Calculated properties

According to PBEsol, a (010)-oriented orthorhombic Ti₃Ir₂CuGaAl₂ surface (space group Amm2) (6.2 Å film) has an electronic DOS in a window of about ±0.2 eV centered on the Fermi energy of 0.742 states/eV per atom.
At the LDA level, a (001)-oriented orthorhombic RuGa₂ surface (space group Fddd) (6.5 Å film) shows a work function Φ of 4.5 eV.
At the r²SCAN level, a Ba_K center (6-fold site) in rhombohedral K₄PtP₂ (space group R3̄m) (1 in 16) shows a substitution energy E_sub of -1.3 eV.
At the r²SCAN level, a V_Te× center (next to 1 Ga and 2 In) in monoclinic InGa₃Se₄Te₂ (space group Cm) (30-atom cell) shows an average outward breathing displacement of the defect's nearest neighbours of -0.124 Å and a largest displacement magnitude among host-lattice atoms of 0.583 Å.
At the r²SCANh level, a Hg_Zn× center in orthorhombic Hg₃ZnS₂Se₂ (space group Cmm2) (32-atom cell) shows a calculated largest energy gap near the Fermi level of 0.500 eV and a calculated electronic gap between occupied and empty levels of 0.500 eV.
According to BEEF-vdW, a (112̄0)-oriented hexagonal Sc₂InSe surface (space group P6₃/mmc) (3.6 Å film) has an electronic DOS in a window of about ±0.2 eV centered on the Fermi energy of 1.094 states/eV per atom.
According to HSE06+D3, a sheet of monoclinic HfTiS₂Se₂ (space group C2/m) (1 layer) has an avg. NN distance rNN of 2.490 Å, a thickness d from the bottommost to the topmost atom of 3.116 Å, a unit cell dimension a of 3.582 Å and a b-axis lattice constant of 6.196 Å.
According to HSE06, a Ta_Zr center (next to 8 In and 4 Zr) in tetragonal Zr₄AuIn₃ (space group P4/mmm) (1 in 16) (remark: doubtful) has a substitution energy E_sub of 1.3 eV.
According to HSEsol+SOC, a (112̄0)-oriented hexagonal LaTaSi₃ surface (space group P6₃/mmc) (6.2 Å film) has an electronic DOS in a window of about ±0.2 eV centered on the Fermi energy of 0.437 states/eV per atom.
According to PBEsol+DMFT, orthorhombic Co₂RuNiCu₃ (space group Fmm2) has a maximum PM-phase persistent d-shell moment of 1.185 μ_B, a largest instantaneous d-shell moment m_inst of 1.686 μ_B and a quasi-particle mass in units of the bare band mass of 2.707.
According to HSE06, a V_Mg× center in monoclinic Mg₂ScCu₉ (space group C2/m) (36-atom cell, from the pure elements) (remark: doubtful: it includes the strain energy of another functional's geometry) has an E_f of 1.6 eV.
According to vdW-DF3-opt2, a (100)-oriented triclinic Cu₈GaAl₂ surface (space group P1̄) (10.6 Å film) (remark: doubtful: it includes the strain energy of another functional's geometry) has a surface energy per unit area of 1.8 J m⁻².
At the r²SCAN level, a Se_Pb× center (next to 4 S and 2 Se) in tetragonal Pb₄SSe₃ (space group P4/mmm) (32-atom cell, from the pure elements) shows an E_f of 3.2 eV.
At the r²SCAN+D3(BJ)-ATM level, a V_Al× center in tetragonal GaAlN₂ (space group P4/nmm) (32-atom cell) shows a net spin magnetisation per cell of 2.971 μ_B and a largest on-site spin moment of 0.479 μ_B.
According to r²SCAN, a (110)-oriented orthorhombic GaAlSb₂ surface (space group Pca2₁) (10.6 Å film) has an ionization potential (IP) of 4.5 eV.
At the HSE06 level, a (110)-oriented tetragonal Sc₄Zr surface (space group I4/m) (15.2 Å film) (remark: doubtful: it includes the strain energy of another functional's geometry) shows a surface energy per unit area of 1.3 J m⁻².
According to r²SCAN+SOC, a (0001)-oriented rhombohedral Ta₄Nb₃ surface (space group R3̄m) (6.6 Å film) has a work function Φ of 3.8 eV.
According to PBEsol, a (110)-oriented cubic HfCrFeAl surface (space group F4̄3m) (4.3 Å film) has a magnetization M of 0.9 μB/atom.
At the r²SCAN+D3(BJ)-ATM level, the (11-20) surface of Zn4S3Te (space group R3m) (3.9 Å film) shows an ionization potential (IP) of 6.1 eV.
At the r²SCAN+SOC level, a V_Nb× center in trigonal NbWSi₃C₅ (space group P3m1) (40-atom cell, from the pure elements) shows an E_f of 3.6 eV.
At the SevenNet-l3i5 (machine-learned potential) level, monoclinic K₃Ba₆Bi₂SbO₃ (space group C2/m) shows a mean atomic volume of 32 Å^3/atom.
At the r²SCAN level, trigonal Cd₆SeTe₅ (space group P3m1) shows a unit cell dimension a of 4.586 Å and a c of 22.52 Å.
At the r²SCAN level, the (010) surface of LaY3S6 (space group P21/m) (6.0 Å film) shows a conduction band minimum below the vacuum level of 3.6 eV.
According to PBEsol, a Pt_Pd× center (site 3 of 4) in tetragonal Nb₂PtPd₉ (space group P4/mmm) (24-atom cell) has an electronic DOS in a window of about ±0.4 eV centered on the Fermi energy of 0.525 states/eV per atom.